Computed values

zircon-type ZrSiO4, Si-site vacancy complexed with H in an interstitial position, net charge -3, C1 with pseudo-Cs symmetry
functional: RPBE at r2SCAN's lattice
d(H–O) at the defect: 0.992 Å
H...O separation between the hydrogen of the defect and the closest acceptor it points towards: 1.837 Å